Computed values

[optB88-vdW] trigonal lanthanum magnesium silicide (LaMg2Si2) (P-3m1): density of electronic states g(E) within roughly 0.2 eV on either side of the Fermi level = 0.614 states/eV per atom
[HSE06] Np (P4/nmm): density of electronic states g(E) within roughly 0.2 eV on either side of the Fermi level = 1.001 states/eV per atom
[rSCAN] rhombohedral niobium titanium tantalum carbide (Nb2TiTa2C5) (R3m), P = 2 GPa: density of electronic states g(E) within roughly 0.2 eV on either side of the Fermi level = 0.295 states/eV per atom
[r²SCAN-L] Cu3Co4Si (I4/mmm) (remark: doubtful: it relaxed to a cell whose proportions differ from the given one's by over 8%): density of electronic states g(E) within roughly 0.2 eV on either side of the Fermi level = 0.911 states/eV per atom, spin polarisation near the Fermi level = -58.75 %, maximum atom-resolved spin moment = 1.081 μB
[r2SCAN] Gd6GeTe3Se2 (C2/m) (remark: not the ground state): volume per atom = 27.8 Å³ per atom
[SCAN] trigonal niobium chromium aluminum carbide (Nb3CrAl2C2) (P3m1): calculated band-gap energy = 0.00 eV
[r2SCAN] tetragonal potassium aluminum selenide (KAlSe2) (I4/mcm): median energy of optical excitations = 6.651 eV
[HSEsol] orthorhombic calcium zinc oxide (CaZn2O3) (Immm) (remark: without LO-TO splitting): maximum zone-center phonon frequency (no LO-TO splitting) = 659 cm⁻¹
[LDA] MgPb3S4 (C2/m), +2% biaxial strain in the (001) plane, other dimensions held: m_e* = 0.26 m0
[r2SCAN] monoclinic Cd5SSeTe3 (Cm), +4.5% biaxial strain in (001), no Poisson relaxation: direction-averaged in-plane stress σ_ip (positive for tension) = 3.644 GPa
[PBEsol] monoclinic Hf-Ta-W compound Hf2TaW6 (C2/m), lattice parameters set to Ti2TaW6 values: density of electronic states g(E) within roughly 0.2 eV on either side of the Fermi level = 0.678 states/eV per atom
[v2-sregTM] hexagonal vanadium indium oxide (VInO3) (P63/mmc): strong-absorption onset (α = 10 μm⁻¹) = 2.547 eV, reflectivity R(λ = 589 nm) = 19.77 %, refractive index n (λ = 589 nm) = 2.599, k (589 nm) = 0.068, refractive index n (λ = 193 nm) = 1.840, k (193 nm) = 1.461
[r2SCAN] rhombohedral Ti-Nb-Ru-Al compound TiNb2Ru4Al (R-3m), (0001) biaxial strain, ε = +2%: strain perpendicular to the (0001) plane = -1.667 %
[HSE06] tetragonal Cr-Ni-Zn compound Cr2NiZn (P4/mmm): magnetic moment per atom = 0.00 Bohr magnetons per atom
[HSE06] orthorhombic Mg2Zn3Se4Te (Imm2): lattice parameter a = 4.148 Å, unit-cell parameter b = 4.167 Å, c lattice constant = 29.53 Å, ρ = 4.478 g/cm³, mean nearest-neighbour distance = 2.527 Å
[SevenNet-l3i5 (machine-learned potential)] tetragonal lithium strontium copper oxide (LiSr2CuO4) (P4/mmm): G_H = 51.35 GPa, modulus of elasticity (Hill average) = 127.2 GPa, elastic tensor component C11 = 214.8 GPa, elastic tensor component C12 = 31.12 GPa, elastic tensor component C13 = 22.86 GPa, elastic tensor component C33 = 155.4 GPa